Crystal; Space group; System; Functional; Remark; WF [eV]
L12 NbRh₃; -; (111) surface, 6.7 Å thin film; r2SCAN+SOC; -; 5.03
MnFeGe; Pmmn; (010) surface, 5.7 Å film; DFT (PBEsol); -; 4.51
monoclinic Pd₂Au₂Cu; C2/m; (110) surface, 14.1 Å thin film; HISS; -; 4.94
rhombohedral RuCuZn₂; R3̄m; (112̄0) surface, 13.4 Å thin film; r2SCAN+D3(BJ); -; 4.17
monoclinic MnCoPt₂Ni₂; P2/m; (001) surface, 19.0 Å thin film; HSE06 hybrid DFT; -; 4.58
trigonal InGaTe; P3m1; (112̄0) surface, 10.4 Å thin film; DFT-LDA; -; 4.13
Co (cobalt); -; (0001) surface slab, approximately 10 Å thick; PBEsol+SOC; -; 5.10
RhPdZnGa; F-43m; (110) surface, 12.7 Å film; DFT (PBEsol); -; 4.89
tetragonal Ti₅GeSb₂; I4/mcm; (101) surface, 9.2 Å thin film; DFT-LDA; -; 4.01
Hf₃Ti₂S₄Se₆; -; point defect Nb(Ti) (next to 1 S and 5 Se) in a sheet, 1 of 4 replaced; r2SCAN meta-GGA; -; 5.38
tetragonal MnFeHfSi₂; I4̄m2; (100) surface, 5.5 Å thin film; HLE17; doubtful; 4.95
trigonal Hf₆In₂N; P3̄m1; (101̄0) surface, 10.8 Å thin film; DFT (PBEsol); -; 4.14
Mn2Bi3; -; (0001) film, about 9 Å thick, with Cr for the outermost Mn; HSE06 hybrid DFT; -; 3.67
Hf2TiGe2; P4/mbm; (101) surface, 9.8 Å film; DFT (PBEsol); -; 3.86
tetragonal HfIn₂; I4₁/amd; (001) surface, 13.4 Å thin film; DFT (PBEsol); -; 3.97
tetragonal Fe₄Pt₃Ni; P4/mmm; (110) surface, 3.8 Å thin film; DFT-LDA; -; 4.98
InBi3Te4; I4/mmm; (100) surface, 12.8 Å film; HSE06 hybrid DFT; -; 4.14
orthorhombic ScHfNi; Pnma; (001) surface, 7.6 Å thin film; mBEEF; -; 3.01
hexagonal Sc₃Ga; P6₃/mmc; (101̄0) surface, 10.7 Å thin film; DFT (PBEsol); -; 3.29
MoRu₂; -; (0001) surface slab, thickness of about 13 Å, with substitution of the outermost Ru by Ni; r2SCAN meta-GGA; -; 4.19
tetragonal HfNb₂CN₂; I4mm; (110) surface, 8.9 Å thin film; rev-vdW-DF2; -; 3.37
rhombohedral AgAl₇; R3̄m; (112̄0) surface, 7.2 Å thin film; DFT-LDA; -; 4.13
trigonal Ni₂AgCuAl₆; P3m1; (112̄0) surface, 4.1 Å thin film; r2SCAN meta-GGA; -; 4.64
rhombohedral TaNb₂C₂; R3̄m; (112̄0) surface, 9.4 Å thin film; HSE06 hybrid DFT; -; 3.29
EuHg3; P63/mmc; (0001) surface, 5.0 Å film; r2SCAN+SOC; not the ground state; 3.61
Ti3Co2Cu; -; (110) film, about 8 Å thick; DFT-LDA; doubtful; 3.70
TiAl; Pmma; (010) surface, 9.7 Å film; mBEEF; -; 4.15
orthorhombic IrRh₃; Pmmm; (110) surface, 8.8 Å thin film; DFT (PBEsol); -; 5.38
BaInTeO6; P312; (11-20) surface, 5.5 Å film; DFT (PBEsol); -; 7.10
IrCuZnGa; -; (100) surface slab, thickness of about 10 Å, with substitution of the outermost Cu by Ag; DFT (PBEsol); -; 4.58
trigonal IrPt₂; P3̄m1; (101̄0) surface, 16.7 Å thin film; DFT-LDA; -; 5.80
monoclinic Zr₂Ti₂C₃; C2/m; (001) surface, 15.8 Å thin film; r2SCAN+rVV10; -; 3.48